Simulation summary

Calculations on a neutral C interstitial in Lu2MnS4 (Fd-3m) (28-atom cell, from the pure elements) with DFT-PBEsol yield a formation energy E_f of 3.6 eV.
With DFT-PBE, we obtain for a neutral Ag vacancy defect in Ag3 Pd1 (#221) (in the silver-rich limit, using a cell of 32 atoms) a formation energy E_f of 1.1 eV.
With PBE+D3(BJ), we obtain for a neutral In vacancy defect (next to 1 As and 3 P) in As1 Ga2 In2 P3 (#160) (32-atom supercell, referenced to the pure elements) (remark: doubtful: it includes the strain energy of another functional's geometry) a formation energy E_f of 3.5 eV.
With PBEsol+D3, we obtain for a neutral Sb-on-Al antisite in InAlAsSb (Pmm2) (32-atom cell, from the pure elements) (remark: doubtful: it includes the strain energy of another functional's geometry) a formation energy E_f of 1.4 eV.
With DFT-PBEsol, we obtain for a neutral Lu vacancy in B2 MgLu (Pm-3m) (32-atom cell, Mg-rich) (remark: doubtful: it includes the strain energy of another functional's geometry) a formation energy E_f of 1.6 eV.
Calculations on a neutral S-on-Sn antisite (site 3 of 3) in S3 Se1 Sn2 (#2) (24-atom supercell, referenced to the pure elements) with SCAN (remark: doubtful: it includes the strain energy of another functional's geometry) yield a formation energy E_f of 3.1 eV.
With DFT-PBEsol, we obtain for a neutral S-on-Se antisite in Zn2SSe (R3m) (28-atom cell, from the pure elements) a formation energy E_f of -0.4 eV.
With LAK, we obtain for a neutral Se-on-Pb antisite (next to 4 Se and 2 Te) in Pb2 Se3 Sn4 Te3 (#10) (24-atom supercell, referenced to the pure elements) a formation energy E_f of 2.0 eV.
With DFT-PBE, we obtain for a neutral Mo vacancy (next to 6 Se) in a sheet of Mo4Se7S (36-atom cell, from the pure elements) (remark: doubtful: it includes the strain energy of another functional's geometry) a formation energy E_f of 5.9 eV.
With DFT-PBEsol, we obtain for a neutral Be vacancy defect (12-fold site) in Be12 Ta1 (#12) (in the beryllium-rich limit, using a cell of 26 atoms) a formation energy E_f of 1.7 eV.
Calculations on a neutral Ga-on-Sb antisite (next to 1 Al and 3 Ga) in Al2 Ga1 Sb3 (#156) (24-atom supercell, referenced to the pure elements) with DFT-PBE yield a formation energy E_f of 1.2 eV.
Calculations on a neutral W vacancy in NbWS2Se2 (P-6m2) (24-atom cell, from the pure elements) with MACE-MPA-0 (machine-learned potential) (remark: doubtful: it includes the strain energy of another functional's geometry) yield a formation energy E_f of 4.0 eV.
Calculations on a neutral F vacancy defect in Ba1 F3 Li1 (#221) (40-atom supercell, referenced to the pure elements) with DFT-PBEsol yield a formation energy E_f of 6.5 eV.
With DFT (LDA), we obtain for a neutral Ge-on-Si antisite (site 1 of 7) in GeSi7 (C2/m) (32-atom cell, Ge-rich) (remark: doubtful: it includes the strain energy of another functional's geometry) a formation energy E_f of 0.0 eV.
With MACE-MPA-0 (machine-learned potential), we obtain for a neutral lattice vacancy in hexagonal diamond Si (#194) (36-atom supercell, referenced to the pure elements) a formation energy E_f of 2.7 eV. When Si (Fd-3m) is measured, the vacancy formation energy is 3.6 eV (EPR).
Calculations on a neutral Au-on-La antisite (site 2 of 2) in Au1 La4 Li1 O8 (#65) (28-atom supercell, referenced to the pure elements) with DFT-r2SCAN (remark: doubtful: it includes the strain energy of another functional's geometry) yield a formation energy E_f of 9.1 eV.
Calculations on a neutral O interstitial in GeSi5 (Cm) (36-atom cell, Ge-rich) with DFT-r2SCAN (remark: doubtful) yield a formation energy E_f of -3.3 eV.
With DFT-PBEsol, we obtain for a neutral Ca-on-Y antisite (3-fold site) in As2 C1 Ca2 Y2 (#187) (28-atom supercell, referenced to the pure elements) a formation energy E_f of 1.1 eV.
With DFT-PBE, we obtain for a neutral Y-on-Sn antisite in AuCu3-type YSn3 (Pm-3m) (32-atom cell, Y-rich) (remark: doubtful: it includes the strain energy of another functional's geometry) a formation energy E_f of -1.2 eV.
With optB88-vdW, we obtain for a neutral Se-on-Pt antisite in 1T-PtSe2 (in the platinum-rich limit, using a cell of 27 atoms) (remark: doubtful: it includes the strain energy of another functional's geometry) a formation energy E_f of 2.4 eV.
With DFT-r2SCAN, we obtain for a neutral native Al interstitial in Al2 Ga1 O6 Sc1 (#146) (40-atom supercell, referenced to the pure elements) (remark: doubtful: it includes the strain energy of another functional's geometry) a formation energy E_f of 4.0 eV.
Calculations on a neutral N vacancy defect (site 1 of 2) in β-Si3N4 (in the nitrogen-rich limit, using a cell of 28 atoms) with PBE+D3 (remark: doubtful: it includes the strain energy of another functional's geometry) yield a formation energy E_f of 5.9 eV.
Calculations on neutral H at an interstitial site in Mg3 O4 Zn1 (#166) (32-atom supercell, referenced to the pure elements) with DFT-PBEsol yield a formation energy E_f of 2.9 eV.
With SevenNet-l3i5+D3(BJ) (machine-learned potential), we obtain for a neutral O vacancy (site 8 of 14) in SiO2 (Cm) (36-atom cell, O-rich) a formation energy E_f of 5.3 eV.